DFT (r2SCAN) run on ZnSiN2 [I-42d], at 1.5 GPa finished: volume = 10.2 Å³/atom
MS1 run on RhPt [P4/nmm] finished: volume = 14.2 Å³/atom
DFT (LDA) run on BaMg3La2 [#123] finished: volume = 31.3 Å³/atom
hybrid DFT (HSE06) run on Li2BeSiTe4 [#82], at 6 GPa finished: volume = 23.8 Å³/atom
DFT (PBEsol) run on CaLaNi [#107] finished: volume = 26.4 Å³/atom
DFT (PBEsol) run on Hf2TaN3 [#12] finished: volume = 11.1 Å³/atom
vdW-DF run on MgInI2Cl [P4/mmm] finished: volume = 36.4 Å³/atom
hybrid DFT (HSE06) run on Ba3Sc2ZrO9 [P-3m1], +4.5% biaxial strain in the (11-20) plane finished: volume = 15.4 Å³/atom
DFT (PBEsol) run on MgZn3Se2Te2 [P3m1], at 8 GPa finished: volume = 23.3 Å³/atom
hybrid DFT (HSE06) run on YAuNi [#74] finished: volume = 18.1 Å³/atom
DFT (r2SCAN) run on Heusler TiRu2Al [Fm-3m] finished: volume = 13.9 Å³/atom
hybrid DFT (HSE06) run on CsH2N [#8], -1% biaxial strain in the (100) plane finished: volume = 19.4 Å³/atom
DFT (PBEsol) run on FeZn2 [Cmcm] finished: volume = 12.6 Å³/atom
PET-MAD-S 1.6 (machine-learned potential) run on ScAlN2 [Pmc21], -0.75% uniaxial strain along [010] (remark: doubtful: it relaxed to a cell whose proportions differ from the given one's by over 8%) finished: volume = 12.2 Å³/atom
TM run on CsMg2GaSe4 [#121] finished: volume = 27.8 Å³/atom
r2SCAN+rVV10 run on Mo4STe7 [P3m1] finished: volume = 24.6 Å³/atom